{"compound": "clean Si(100)-p(2×2) surface with asymmetric dimers", "system": "surface Si atom (bonded to 3 Si, and to C of the adsorbate; 0.4 Å below the adsorbate-free surface's top heavy atom; one of 2 alike) beside intact adsorbed CH2, coverage 0.85 per nm²", "method": "PBEsol ΔSCF on r2SCAN+rVV10 geometries", "Si 2p3/2 core ionization energy (relative to the vacuum level of the surface with no adsorbate, calibrated using one experimental peak) [eV]": 104.20, "XPS chemical shift of Si 2p3/2 from the substrate component [eV]": -0.14}